First-principles data

## hafnium mononitride (HfN) in Fm-3m, #225, (001)[110] shear loading, all other σij = 0
r2SCAN results
normal strain εn across the shear plane at γ = 21%: 1.5 %
normal strain εn across the shear plane at γ = 24.5%: 2.5 %
normal strain εn across the shear plane at γ = 28%: 4.0 %
normal strain εn across the shear plane at γ = 31.5%: 6.0 %

## copper (Cu) in Fm-3m, #225, [11-2] shear on (111) at fixed hydrostatic p = 4 GPa, other σij relaxed, σ and ε taken with respect to the unsheared state at p
r2SCAN results
normal strain εn across the shear plane at γ = 1.4%: 0.0 %
normal strain εn across the shear plane at γ = 3.5%: 0.0 %
normal strain εn across the shear plane at γ = 7%: 0.1 %
normal strain εn across the shear plane at γ = 10.5%: 0.2 %
normal strain εn across the shear plane at γ = 12.2%: 0.2 %
normal strain εn across the shear plane at γ = 14%: 0.2 %

## LN (LiNbO₃) in R3c, #161, LiNbO₃-type, (0001)[1-100] shear, other stress components relaxed
r2SCAN results
normal strain εn across the shear plane at γ = 1.4%: 0.0 %
normal strain εn across the shear plane at γ = 3.5%: 0.1 %
normal strain εn across the shear plane at γ = 7%: 0.4 %
normal strain εn across the shear plane at γ = 10.5%: 0.9 %
normal strain εn across the shear plane at γ = 12.2%: 1.2 %
normal strain εn across the shear plane at γ = 14%: 1.6 %

## indium(III) phosphide (InP) in F-43m, #216, (111)[11-2] shear loading, all other σij = 0
r2SCAN results
normal strain εn across the shear plane at γ = 42%: -2.6 %
normal strain εn across the shear plane at γ = 45.5%: -3.1 %

## aluminum nitride (AlN) in P6₃mc, #186, ordered alloy with indium at a site fraction x = 1/8 on the aluminum sublattice, wurtzite phase, neutral Al₇InN₈ cell with P3m1 symmetry, sheared on the (10-10) plane in the [-12-10] direction, all other stresses relaxed to zero
r2SCAN results
normal strain εn across the shear plane at γ = 1.4%: 0.0 %
normal strain εn across the shear plane at γ = 3.5%: 0.1 %
normal strain εn across the shear plane at γ = 7%: 0.4 %
normal strain εn across the shear plane at γ = 10.5%: 0.9 %
normal strain εn across the shear plane at γ = 14%: 1.5 %
normal strain εn across the shear plane at γ = 17.5%: 2.1 %

## Au in Fm-3m, in shear on (110) along [001], other stresses relaxed
r2SCAN results
remark: past the first instability in r2SCAN
normal strain εn across the shear plane at γ = 10.5%: -2.0 %
normal strain εn across the shear plane at γ = 12.2%: -2.5 %
normal strain εn across the shear plane at γ = 14%: -3.0 %
normal strain εn across the shear plane at γ = 15.8%: -3.6 %
normal strain εn across the shear plane at γ = 17.5%: -4.2 %

## silicon (Si) in Fd-3m, #227, (111)[1-10] shear loading, all other σij = 0
r2SCAN results
normal strain εn across the shear plane at γ = 21%: 0.2 %
normal strain εn across the shear plane at γ = 24.5%: 0.0 %
normal strain εn across the shear plane at γ = 28%: -0.3 %
normal strain εn across the shear plane at γ = 31.5%: -0.7 %
normal strain εn across the shear plane at γ = 35%: -1.0 %

## gallium(III) nitride (GaN) in P6₃mc, #186, B4 phase, fixed isotropic pressure 4 GPa, shear plane (0001), shear direction [1-100], all other stresses relaxed, hydrostatic state as the reference for stress and strain
r2SCAN results
normal strain εn across the shear plane at γ = 21%: 0.5 %
normal strain εn across the shear plane at γ = 24.5%: 0.6 %
normal strain εn across the shear plane at γ = 28%: 0.6 %
normal strain εn across the shear plane at γ = 31.5%: 0.7 %
normal strain εn across the shear plane at γ = 33%: 0.7 %
normal strain εn across the shear plane at γ = 35%: 0.8 %

## ruthenium aluminide (RuAl) in Pm-3m, #221, (100) biaxial tension, equal in-plane strains, zero out-of-plane normal stress
r2SCAN results
remark: run without spin, though a magnetic state lies lower at the highest stress
through-thickness strain at 0.8% equibiaxial strain: -0.7 %
through-thickness strain at 2% equibiaxial strain: -1.7 %
through-thickness strain at 4% equibiaxial strain: -3.2 %
through-thickness strain at 6% equibiaxial strain: -4.4 %
through-thickness strain at 8% equibiaxial strain: -5.5 %
through-thickness strain at 10% equibiaxial strain: -6.5 %

## tungsten disilicide (WSi₂) in I4/mmm, #139, C11b crystal, shear plane (001), shear direction [100], cell otherwise free to relax
r2SCAN results
normal strain εn across the shear plane at γ = 1.4%: 0.0 %
normal strain εn across the shear plane at γ = 3.5%: 0.0 %
normal strain εn across the shear plane at γ = 7%: 0.1 %
normal strain εn across the shear plane at γ = 10.5%: 0.4 %
normal strain εn across the shear plane at γ = 14%: 0.8 %
normal strain εn across the shear plane at γ = 17.5%: 1.3 %

## tantalum mononitride (TaN) in P-6m2, #187, WC prototype, isotropic in-plane tensile strain in (0001), out-of-plane dimension relaxed
r2SCAN results
through-thickness strain at 0.8% equibiaxial strain: -0.3 %
through-thickness strain at 2% equibiaxial strain: -0.7 %
through-thickness strain at 4% equibiaxial strain: -1.2 %
through-thickness strain at 6% equibiaxial strain: -1.8 %
through-thickness strain at 8% equibiaxial strain: -2.2 %
through-thickness strain at 10% equibiaxial strain: -2.6 %

## molybdenum (Mo) in Im-3m, #229, (110)[001] shear loading, all other σij = 0
r2SCAN results
normal strain εn across the shear plane at γ = 21%: 4.1 %
normal strain εn across the shear plane at γ = 24.5%: 5.3 %
normal strain εn across the shear plane at γ = 28%: 6.5 %
normal strain εn across the shear plane at γ = 31.5%: 7.8 %
normal strain εn across the shear plane at γ = 35%: 8.9 %
normal strain εn across the shear plane at γ = 38.5%: 10.0 %

## Rh in Fm-3m, under a constant hydrostatic tension of 2 GPa, in shear on (111) along [11-2], other stresses relaxed, stress and strain counted from the hydrostatic state
r2SCAN results
normal strain εn across the shear plane at γ = 17.5%: 2.3 %

## aluminum (Al) in Fm-3m, #225, (001)[100] shear loading, all other σij = 0
r2SCAN results
remark: past the first instability in r2SCAN
normal strain εn across the shear plane at γ = 17.5%: 3.7 %
normal strain εn across the shear plane at γ = 19.2%: 4.5 %
normal strain εn across the shear plane at γ = 21%: 5.2 %

## gallium(III) arsenide (GaAs) in F-43m, #216, (001)[110] shear loading, all other σij = 0
r2SCAN results
normal strain εn across the shear plane at γ = 21%: 3.7 %
normal strain εn across the shear plane at γ = 24.5%: 4.7 %
normal strain εn across the shear plane at γ = 28%: 5.9 %
normal strain εn across the shear plane at γ = 31.5%: 7.3 %
normal strain εn across the shear plane at γ = 35%: 11.3 %

## C in P63/mmc, graphitic structure, in shear on (0001) along [2-1-10], other stresses relaxed
r2SCAN+rVV10 results
normal strain εn across the shear plane at γ = 10.9%: 0.6 %
normal strain εn across the shear plane at γ = 11.4%: 0.6 %
normal strain εn across the shear plane at γ = 12.2%: 0.6 %
normal strain εn across the shear plane at γ = 14%: 0.7 %
normal strain εn across the shear plane at γ = 17.5%: 0.9 %

## tantalum metal (Ta) in Im-3m, #229, (112)[-1-11] shear loading, all other σij = 0
r2SCAN results
normal strain εn across the shear plane at γ = 1.4%: 0.1 %
normal strain εn across the shear plane at γ = 3.5%: 0.3 %
normal strain εn across the shear plane at γ = 7%: 0.6 %
normal strain εn across the shear plane at γ = 10.5%: 0.9 %
normal strain εn across the shear plane at γ = 14%: 0.8 %

## zirconium dioxide (ZrO₂) in P4₂/nmc, #137, tetragonal structure, in shear on (010) along [100], other stresses relaxed
r2SCAN results
remark: past the first instability in r2SCAN
normal strain εn across the shear plane at γ = 22.8%: 7.2 %
normal strain εn across the shear plane at γ = 24.5%: 8.3 %

## SrTiO3 in Pm-3m, cubic perovskite structure, in shear on (001) along [100], other stresses relaxed
r2SCAN results
remark: in r2SCAN the structure is unstable, or nearly so, even before it's strained
normal strain εn across the shear plane at γ = 21%: 2.7 %
normal strain εn across the shear plane at γ = 24.5%: 4.3 %
normal strain εn across the shear plane at γ = 28%: 6.5 %
normal strain εn across the shear plane at γ = 31.5%: 9.4 %
normal strain εn across the shear plane at γ = 35%: 12.6 %

## ruthenium metal (Ru) in P6₃/mmc, #194, [1-100] shear on (0001) at fixed hydrostatic p = 8 GPa, other σij relaxed, σ and ε taken with respect to the unsheared state at p
r2SCAN results
normal strain εn across the shear plane at γ = 1.4%: 0.0 %
normal strain εn across the shear plane at γ = 3.5%: 0.1 %
normal strain εn across the shear plane at γ = 7%: 0.4 %
normal strain εn across the shear plane at γ = 10.5%: 0.8 %
normal strain εn across the shear plane at γ = 12.2%: 1.1 %
normal strain εn across the shear plane at γ = 14%: 1.4 %

## CaF2 in Fm-3m, fluorite-type structure, in shear on (001) along [100], other stresses relaxed
r2SCAN results
remark: past the first instability in r2SCAN
normal strain εn across the shear plane at γ = 45.5%: 7.8 %
normal strain εn across the shear plane at γ = 49%: 9.1 %

## silicon dioxide (SiO₂) in P3₁21, #152, α-quartz phase, sheared on the (11-20) plane in the [0001] direction, remaining stresses relaxed to zero
r2SCAN results
remark: the indices depend on the axes' setting, which may be turned 180° about c from the usual one
normal strain εn across the shear plane at γ = 1.4%: 0.0 %
normal strain εn across the shear plane at γ = 3.5%: 0.1 %
normal strain εn across the shear plane at γ = 7%: 0.3 %
normal strain εn across the shear plane at γ = 8.8%: 0.7 %
normal strain εn across the shear plane at γ = 9.6%: 1.2 %
normal strain εn across the shear plane at γ = 10.1%: 1.7 %

## iridium (Ir) in Fm-3m, #225, (110) biaxial tension, equal in-plane strains, zero out-of-plane normal stress
r2SCAN results
through-thickness strain at 0.8% equibiaxial strain: -0.4 %
through-thickness strain at 2% equibiaxial strain: -1.0 %
through-thickness strain at 4% equibiaxial strain: -1.9 %
through-thickness strain at 6% equibiaxial strain: -2.7 %

## zinc(II) oxide (ZnO) in P6₃mc, #186, wurtzite phase, under pure shear stress on the (0001) plane in the [2-1-10] direction
r2SCAN results
normal strain εn across the shear plane at γ = 1.4%: 0.0 %
normal strain εn across the shear plane at γ = 3.5%: 0.0 %
normal strain εn across the shear plane at γ = 7%: 0.1 %
normal strain εn across the shear plane at γ = 10.5%: 0.2 %
normal strain εn across the shear plane at γ = 14%: 0.4 %
normal strain εn across the shear plane at γ = 17.5%: 0.4 %